- ZB indium phosphide, complex of a P-on-In antisite defect and a P-on-In antisite defect (P_In–P_In), charge -1, spin 1/2, about C1 symmetry, nucleus: P with 3 P at 2.22 to 2.26 Å, part of the defect, 4.81 Å from the atom with the most spin: HSE (remark: this charge is never the stable one; rough, as it's sensitive to the k-mesh; the isotropic part lacks core polarization) ³¹P principal hyperfine coupling constant (smallest in magnitude) -2.72 MHz, middle principal phosphorus-31 HFC value by magnitude -9.68 MHz, ³¹P HFC Azz (principal value of largest magnitude) -11.3 MHz
- zirconium silicate in I41/amd, complex of a substitutional P impurity at the Si site and a substitutional N impurity at the O site (P_Si–N_O), charge +1, spin 1/2, about Cs symmetry, nucleus: P with 3 O at 1.54 Å and 1 N at 1.63 Å, part of the defect, 1.63 Å from the atom with the most spin: HSE (remark: the isotropic part lacks core polarization) ³¹P principal hyperfine coupling constant (smallest in magnitude) -84.9 MHz, middle principal phosphorus-31 HFC value by magnitude -85.2 MHz, ³¹P HFC Azz (principal value of largest magnitude) -91.4 MHz